crystal, case, theory, remark, result
"Be-substituted AlSb (F-43m, Al-site dopant fraction 6.25%, dopant concentration 1.1×10²¹ cm⁻³)", "periodic array of neutral dopants, at the undoped r2SCAN+rVV10 lattice, no spin-orbit coupling", r2SCAN meta-GGA, not checked against measurements, Fermi level below the valence band edge (undoped host with as many holes in jellium) 0.271 eV
P-doped 2H-WSe2 (P63/mmc) with 2.08% of Se sites substituted (6.7×10²⁰ cm⁻³), "bulk layered crystal, periodic array of neutral dopants, at the undoped r2SCAN+rVV10 lattice, no spin-orbit coupling", LAK on r2SCAN+rVV10 geometries, not checked against measurements; the sampled k-points may miss some valleys, Fermi level below the valence band edge (undoped host with as many holes in jellium) 0.302 eV
InAlP2 in the P-4m2 structure with 6.25% substitution of Al by Zn (6.8×10²⁰ cm⁻³), "ordered alloy, periodic array of neutral dopants, at the undoped r2SCAN lattice, no spin-orbit coupling", LAK on r2SCAN geometries, not checked against measurements, Fermi level below the valence band edge 0.177 eV; Fermi level below the conduction band edge 2.482 eV